Simulation summary

* NaZnAs (P-6m2, hexagonal): vdW-DF3-opt2 heat of formation -0.39 eV per atom
* K2TeBr4I2 (I4/mmm, tetragonal): r2SCAN heat of formation -1.16 eV per atom
* HfPt3Zr4N2 (Fmmm, orthorhombic): rev-vdW-DF2 (remark: doubtful: it includes the strain energy of another functional's geometry) heat of formation -0.57 eV per atom
* Zr6CuIn (Pm-3, cubic): SCAN+rVV10 heat of formation -0.19 eV per atom